Calculated properties

According to r2SCAN, a (110) slab of NbCoNiAl (space group No. 216) (10.4 Å thick film) (remark: doubtful) has a density of states N(E) averaged over approximately E_F ± 0.2 eV of 0.639 states/eV per atom, a spin polarisation of the electronic states near the Fermi level of -16.30 % and a maximum atom-resolved spin moment of 1.481 Bohr magnetons.

At the LDA level, HfFeGe (space group No. 129) shows a density of states N(E) averaged over approximately E_F ± 0.2 eV of 0.583 states/eV per atom.

At the MS-PBEl level, a freestanding sheet of SnAsSe3 (space group No. 186) (3-layer-thick film) shows a density of states N(E) averaged over approximately E_F ± 0.2 eV of 0.508 states/eV per atom.

At the HSE06 level, a (110) slab of Nb4N5 (space group No. 87) (9.7 Å thick film) shows a density of states N(E) averaged over approximately E_F ± 0.2 eV of 0.157 states/eV per atom.

At the PBEsol level, a (001) slab of Ba8Au2P (space group No. 12) (14.8 Å thick film) shows a density of states N(E) averaged over approximately E_F ± 0.2 eV of 1.172 states/eV per atom.

At the HSE06 level, ZrNiGe (space group P63mc) shows a density of states N(E) averaged over approximately E_F ± 0.2 eV of 0.207 states/eV per atom.

At the HSE06 level, a (10-10) slab of Nb2RhAl3 (space group No. 194) (4.5 Å thick film) shows a density of states N(E) averaged over approximately E_F ± 0.2 eV of 0.721 states/eV per atom.

At the MS-PBEl level, a film, in (001) orientation, of VW (~9 Å thick ({110} of the parent cubic lattice), outermost V replaced by Cr) shows a density of states N(E) averaged over approximately E_F ± 0.2 eV of 0.774 states/eV per atom.

According to r2SCAN, a (110) slab of YScAgCu (space group No. 99) (9.5 Å thick film) has a density of states N(E) averaged over approximately E_F ± 0.2 eV of 0.819 states/eV per atom.

According to r2SCAN+SOC, a (110) slab of ordered Ta0.5Nb0.5W (space group No. 225) (9.1 Å thick film) has a density of states N(E) averaged over approximately E_F ± 0.2 eV of 0.830 states/eV per atom.

According to r2SCAN, Ni7In3 (space group No. 12) has a density of states N(E) averaged over approximately E_F ± 0.2 eV of 0.756 states/eV per atom.

According to PBEsol, SrFeCoSi2 (space group No. 119) has a density of states N(E) averaged over approximately E_F ± 0.2 eV of 0.612 states/eV per atom, a VRH shear modulus G of 70.01 GPa, an aggregate Young's modulus Y (VRH) of 165.4 GPa, an elastic stiffness c11 of 216.7 GPa, an elastic stiffness c12 of 66.17 GPa and an elastic stiffness c13 of 48.17 GPa.

According to HSE06, a (11-20) slab of PdNi3 (space group No. 166) (3.9 Å thick film) has a density of states N(E) averaged over approximately E_F ± 0.2 eV of 0.255 states/eV per atom, a spin polarisation of the electronic states near the Fermi level of -1.81 % and a maximum atom-resolved spin moment of 1.227 Bohr magnetons.

According to r2SCAN, Mg3Zr2 (space group R-3m) has a density of states N(E) averaged over approximately E_F ± 0.2 eV of 0.627 states/eV per atom.

At the r2SCAN+SOC level, the (110) surface of HfTiNbSn (space group P4mm) (9.9 Å film) shows a density of states N(E) averaged over approximately E_F ± 0.2 eV of 0.967 states/eV per atom.

At the PBEsol level, a (110) slab of RuCo4Ni3 (space group No. 25) (8.1 Å thick film) shows a density of states N(E) averaged over approximately E_F ± 0.2 eV of 1.469 states/eV per atom, a spin polarisation of the electronic states near the Fermi level of -41.57 % and a maximum atom-resolved spin moment of 1.833 Bohr magnetons.